Within HSE06, P substituting for Si at the HfSi$_{2}$(010)/Si(001) interface (1.69×10¹⁴ per cm²) (remark: an idealized interface; the same calculation in r2SCAN failed its lab check) is found to have an electron Schottky barrier height shift, doped minus undoped of -0.07 eV.
Within r2SCAN, H as an interstitial at the interface of Pt(001) on GaN(0001) (0.71×10¹⁴ per cm²) (remark: an idealized interface; this method failed its lab check on Si and Ge) is found to have an electron Schottky barrier height shift, doped minus undoped of 0.00 eV.
Au(001)/InP(001) contact with an interfacial H interstitial (1.43×10¹⁴ per cm²) was studied in HSE06 (remark: a coarse k-mesh; an idealized interface; the same calculation in r2SCAN failed its lab check on Si and Ge), where its electron Schottky barrier height shift, doped minus undoped equals -0.06 eV.
Within r2SCAN, interfacial gallium impurity on silicon lattice sites, PtSi(001) on Si(001) (0.84×10¹⁴ per cm²) (remark: the Fermi level reaches a band edge; an idealized interface; this method failed its lab check) is found to have an electron Schottky barrier height shift, doped minus undoped of -0.01 eV.
Within r2SCAN, Pt/GaN junction, Pt(311) on GaN(10$\bar{1}$0), with Se_N at the interface (0.67×10¹⁴ per cm²) (remark: an idealized interface; this method failed its lab check on Si and Ge) is found to have an electron Schottky barrier height shift, doped minus undoped of -0.17 eV.
Pd in place of Co at the interface of CoSi2(111) on Si(111), type B (1.95×10¹⁴ per cm²) was studied in HSE06 (remark: an idealized interface; the same calculation in r2SCAN failed its lab check), where its electron Schottky barrier height shift, doped minus undoped equals -0.18 eV.
O substituting for As at the Pd(001)/GaAs(001) interface (1.56×10¹⁴ per cm²) was studied in HSE06 (remark: a coarse k-mesh; an idealized interface; the same calculation in r2SCAN failed its lab check on Si and Ge), where its electron Schottky barrier height shift, doped minus undoped equals -0.29 eV.
Within HSE06, Mo substituting for Co at the sevenfold-coordinated CoSi$_{2}$(001)/Si(001) interface (1.69×10¹⁴ per cm²) (remark: another sort of site lies lower; a lone dopant may differ; an idealized interface; the same calculation in r2SCAN failed its lab check) is found to have an electron Schottky barrier height shift, doped minus undoped of -0.11 eV.
Si substituting for Ga at the Au(001)/GaAs(001) interface (1.56×10¹⁴ per cm²) was studied in r2SCAN (remark: a lone dopant may differ; an idealized interface; this method failed its lab check on Si and Ge), where its electron Schottky barrier height shift, doped minus undoped equals -0.14 eV.
Within HSE06, interfacial Cu interstitial in the C49-TiSi$_{2}$(021)/Si(110) contact (1.19×10¹⁴ per cm²) (remark: another sort of site lies lower; an idealized interface; the same calculation in r2SCAN failed its lab check) is found to have an electron Schottky barrier height shift, doped minus undoped of -0.12 eV.
Ge substituting for Si at the TiSi(010)/Si(110) interface (1.59×10¹⁴ per cm²) was studied in HSE06 (remark: an idealized interface; the same calculation in r2SCAN failed its lab check), where its electron Schottky barrier height shift, doped minus undoped equals 0.00 eV.
Ge substituting for Si at the NiSi(212)/Si(001) interface (0.56×10¹⁴ per cm²) was studied in r2SCAN (remark: an idealized interface; this method failed its lab check), where its electron Schottky barrier height shift, doped minus undoped equals 0.00 eV.